{"compound": "PtSn2", "space_group": "Pnnm, orthorhombic", "method": "r2SCAN+D3(BJ)+SOC", "density of states within about 0.2 eV of the Fermi energy [states/eV per atom]": 0.476}
{"compound": "WTi5N3", "space_group": "P3m1, trigonal", "method": "optB88-vdW", "density of states within about 0.2 eV of the Fermi energy [states/eV per atom]": 0.734}
{"compound": "TaMo2W3", "space_group": "P4/mmm, tetragonal", "method": "HSE06", "density of states within about 0.2 eV of the Fermi energy [states/eV per atom]": 0.333, "isotropic shear modulus μ (Hill approximation) [GPa]": 131.1, "Hill-averaged Young's modulus [GPa]": 342.7, "C11 [GPa]": 510.6, "C12 [GPa]": 181.9, "C13 [GPa]": 195.3}
{"compound": "Er2BiN2", "space_group": "I4/mmm, tetragonal", "system": "on the lattice of Er2BiO2", "method": "HSE06", "density of states within about 0.2 eV of the Fermi energy [states/eV per atom]": 0.402, "degree of spin polarisation around EF [%]": -57.77, "largest local spin magnetic moment μ_spin [Bohr magnetons]": 2.997}
{"compound": "Tl2Au2Se3S", "space_group": "Amm2", "system": "+2.4% uniaxial strain along [010]", "method": "AM05", "density of states within about 0.2 eV of the Fermi energy [states/eV per atom]": 0.073}
{"compound": "Hf2WSn3", "space_group": "R-3m, rhombohedral", "method": "mBEEF", "density of states within about 0.2 eV of the Fermi energy [states/eV per atom]": 0.926}
{"compound": "VWRhPt", "space_group": "Pmmm, orthorhombic", "method": "PBEsol", "density of states within about 0.2 eV of the Fermi energy [states/eV per atom]": 0.542, "average vF [10⁵ m/s]": 5.853, "isotropic shear modulus μ (Hill approximation) [GPa]": 165.3, "Hill-averaged Young's modulus [GPa]": 418.6, "direction-averaged Drude plasma frequency [eV]": 6.194, "⟨ρλ⟩ (orientational average) [10⁻¹⁶ Ω m²]": 8.392}
{"compound": "ZrTaW2Si2", "space_group": "Fmm2, orthorhombic", "method": "HSE06", "density of states within about 0.2 eV of the Fermi energy [states/eV per atom]": 0.583}